Simulation summary

stannite Cu2CdGeSe4 (I-42m), P substituting for Se, 1 in 16 by MS1 (remark: doubtful: it includes the strain energy of another functional's geometry) → ΔE$_{sub}$ 0.89 eV